Simulation summary

Y4Ag in I4/mmm, (101) surface, 6.9 Å film by SOGGA -> work function Φ 2.87 eV
IrAg2Zn8 in Immm, (001) surface, slab thickness = 11.4 Å by HSE06 (remark: doubtful: it includes the strain energy of another functional's geometry) -> E_surf 0.92 J m⁻²
In2Ga2Se5Te in Cm by HSE06+D3(BJ) -> calculated bandgap energy 0.92 eV
Hf5Ge3 in P63/mcm, La replacing Hf (8-fold site), 1 of 20 replaced by r²SCAN -> cell parameter a 8.009 Å, c 5.596 Å, average of the 8 shortest interatomic distances from the doping site 2.921 Å, volume change per atom 2.456 %
Sb3AsSe6 in P21/m by PET-OMat-S+D3(BJ) (machine-learned potential) -> formation energy from the elements -0.19 eV atom⁻¹
MoPt6Pd in P4/mmm, neutral Pd-on-Mo antisite, relative to the pure elements, supercell of 32 atoms by r²SCAN (remark: doubtful) -> ΔE_f 0.93 eV
MgSc2Si2 in P4/mbm, Y substituting for Sc, 1 in 12 by HSE06 -> ΔE_sub -0.05 eV
Heusler FeCo2Ge in Fm-3m by SOGGA (remark: doubtful) -> spin polarization near E_F -66.83 %
YbCuAl2 in C2/m, neutral Al-on-Yb antisite (20-fold site), 36-atom cell, from the pure elements by SevenNet-l3i5 (machine-learned potential) -> ΔE_f 1.90 eV
CsBi2F7 in Cmmm, (100) surface, slab thickness = 10.9 Å by SevenNet-0 (machine-learned potential) -> E_surf 0.22 J m⁻²
Hf3Mn2Pd in P4/mmm, (101) surface, slab thickness = 9.0 Å by r²SCAN -> DOS within ~0.2 eV of E_F 0.605 states/eV per atom, spin polarization near E_F -6.74 %, maximum site-projected spin moment 4.312 Bohr magnetons
Y3PSe2, (10-10) film, about 14 Å thick ({211} on the underlying cubic axes), with In for the outermost Y by r²SCAN -> DOS within ~0.2 eV of E_F 0.208 states/eV per atom
Ti6NO in R-3, neutral N vacancy defect, relative to the pure elements, supercell of 32 atoms by r²SCAN -> ΔE_f 4.27 eV
IrRh2Al3 in P4/mmm, neutral Ir vacancy defect, 24-atom supercell by LAK -> DOS within ~0.4 eV of E_F 0.273 states/eV per atom
LuTaO4 (lutetium tantalate) in P21/c, Nb replacing Ta, 1 of 8 replaced by B3LYP (remark: doubtful: the cell isn't fully relaxed) -> calculated widest DOS gap near the Fermi level E_F 5.549 eV, calculated occupied-unoccupied gap 5.549 eV
MgCu2GeTe4 in I-42m, Hg replacing Cu, 1 of 10 replaced by r²SCAN+SOC (remark: doubtful: it includes the strain energy of another functional's geometry) -> ΔE_sub 0.38 eV
t-hafnium oxide, Er replacing Hf, 1 of 8 replaced by DD-r²SCANH -> calculated widest DOS gap near the Fermi level E_F 3.356 eV, calculated occupied-unoccupied gap 1.560 eV, net magnetic moment of the simulation cell (spin only) 4 Bohr magnetons, maximum site-projected spin moment 3.419 Bohr magnetons [lab value: undoped HfO2 (phase not stated): band gap = 5.5 eV (approximate)]
Al5NP4 in Imm2 by r²SCAN -> harmonic average of the effective mass of holes over crystal directions 0.438 m0
Sc3Ir2Ga4, (001) surface slab, thickness ≈ 14 Å, indices referred to the ordered cell by GGA-PBEsol -> calculated bandgap energy 0.00 eV
AlSiO3 in P-31m, (10-10) surface, slab thickness = 8.2 Å by r²SCAN -> electron affinity χ 1.75 eV
Zr2Sn4S5ClSe6 in Pm, near configuration by r²SCAN+D3(BJ) -> pair interaction energy E_int (negative values indicate attraction) 0.072 eV
Pd9AuIn2 in P4/mmm, neutral In vacancy defect, relative to the pure elements, supercell of 24 atoms by SCAN+rVV10 (remark: doubtful: it includes the strain energy of another functional's geometry) -> ΔE_f 3.67 eV
MgNiO3 in R-3, (0001) surface, slab thickness = 18.0 Å by HSE06 (remark: doubtful: the cell may not be fully relaxed) -> electron affinity χ 5.79 eV
Ga4Al4N7P in Pm, neutral Ga vacancy defect (site 4 of 4), 32-atom supercell by optB88-vdW (remark: doubtful: the moment doesn't fit the electron count, so bands are partly filled on this k-mesh) -> net magnetic moment of the simulation cell (spin only) 1.5 Bohr magnetons, maximum site-projected spin moment 0.557 Bohr magnetons